Computed values

wet-etch step in which HF and H3O⁺ in water jointly break the Zr-O bond of the ZrO2 cluster model Zr(OH)3-OZr(OH)3, 1 M pre-complexed etchant, +3 explicit H2O, new metal-ligand bond forms first / ωB97M-V/SMD//B3LYP-D4 (remark: this method missed its lab check; includes the metal's uptake of water; the metal may hold too few waters; forms with a further bridge, which can be much lower, were left out) / Gibbs energy of the reactant complex relative to the separated reactants (25 °C) -133.3 kJ/mol / Gibbs energy of the first transition state relative to the separated reactants (Zr-F forms, 25 °C) -98.9 kJ/mol / Gibbs energy of the intermediate relative to the separated reactants (with the bond whole and a new group other than water on the metal, 25 °C) -182.1 kJ/mol / Gibbs energy of the second transition state relative to the separated reactants (Zr-O breaks, 25 °C) -132.2 kJ/mol / Gibbs energy of the product complex relative to the separated reactants (25 °C) -138.7 kJ/mol
decomposition of adsorbed SiH2Cl2 to adsorbed SiHCl2 and adsorbed H on silicon-terminated C54 TiSi2(111) with 8.8 preadsorbed bromine atoms per square nanometer, A = 1.36 nm² / harmonic transition-state theory on optB88-vdW//rev-vdW-DF2 (remark: the same calculation in rev-vdW-DF2 missed its lab check on clean surfaces' barriers; the surface itself rearranges; the layer rearranges into a lower form than its reference; the layer has a lower arrangement that the search missed; counts from the reactant's rearranged layer; the top may be too high, as its layer is in a higher form than the reactant's; the search may have missed a lower arrangement of the layer; may include a further rebuilding of the surface; the layer is metastable) / log10 of the forward rate constant in s⁻¹ (200 °C) -8.0 / log10 of the forward rate constant in s⁻¹ (300 °C) -4.5 / log10 of the forward rate constant in s⁻¹ (400 °C) -2.1